We ran LDA on Sn2NF [Pmn21] (-3% uniaxial strain along [100]) and found that its elastic strain energy is 4.195 meV per atom and its uniaxial stress (tension positive) is -2.606 GPa. When LiC [Immm, orthorhombic] (under biaxial strain of +3% in the (010) plane) is calculated with HSE06@PBE, the calculated band-gap energy is 4.67 eV. We ran PBE on Hg2ScSbO6 [Fm-3m, cubic] (fixed ScCd2SbO6 cell) and found that its average nearest-neighbor distance ⟨dNN⟩ is 2.152 Å and its mean Hg-site bond distance (CN = 12) is 2.844 Å. When ZnCdSeTe [P3m1, trigonal] is calculated with PET-OMAD-S (machine-learned potential), the atomic volume is 28.1 Å³/atom. We ran LDA (VWN) on BCT-ZnO and found that its calculated band-gap energy is 0.72 eV. Measurements on ZnO (wurtzite, P63mc) find a band gap of 3.37 eV. When Cd2MnS3 [I-4m2, tetragonal] (fixed MnHg2S3 cell) is calculated with PBEsol, the calculated band-gap energy is 0.95 eV. When B3Al2P5 [C2, monoclinic] is calculated with PBE, the static dielectric constant ε0 is 11.0. We ran PBEsol on La2VMoN4 [P-6m2] (+3% biaxial strain in the (0001) plane) and found that its atomic volume is 12.5 Å³/atom.